DFT results

PBE0-D3(BJ) predicts that the gas-phase reaction VHCl3 → VCl3 + H has a V-H internuclear distance to the outgoing ligand in the undissociated reactant of 1.588 Å, a total WMBO to the leaving ligand of 0.88, a relaxed force constant of the breaking bond of 211 N/m, a net charge on the dissociating ligand in the undissociated reactant from Bader analysis of -0.26 e and an unrelaxed electronic dissociation energy of 183 kJ mol⁻¹.